DFT results

amorphous phase of In-Ga-Zn-O with 1:3:2 cation stoichiometry, O atom (bonded to 2 In and 1 Ga; 3.21 Å from the defect) at interstitial H (charge +1; as a hydroxyl; nearest metals Ga at 2.5 Å, Ga at 2.5 Å, Ga at 3.3 Å, Zn at 3.4 Å and Ga at 3.5 Å); DFT-r2SCAN (remark: not checked against measurements; a learned potential made the glass; without the cell's charged background, about 0.2 eV higher per unit of positive charge; with the core hole its sign may differ); O 1s BE shift (initial state only) vs. mean O BE of the defect-free film 0.09 eV; initial-state O 1s core-level binding energy shift relative to the same atom in the defect-free structure 0.02 eV
amorphous In-Zn-O with In:Zn = 1:1, O atom (bonded to 2 In and 2 Zn; 3.26 Å from the defect) at an O vacancy (charge +2; the missing O was bonded to 4 In; nearest metals In at 1.7 Å, In at 2.5 Å, In at 2.7 Å, In at 2.7 Å and Zn at 3.5 Å); DFT-r2SCAN (remark: not checked against measurements; a learned potential made the glass; the structure isn't a minimum in HSE06; without the cell's charged background, about 0.2 eV higher per unit of positive charge; with the core hole its sign may differ); O 1s BE shift (initial state only) vs. mean O BE of the defect-free film 0.22 eV; initial-state O 1s core-level binding energy shift relative to the same atom in the defect-free structure 0.44 eV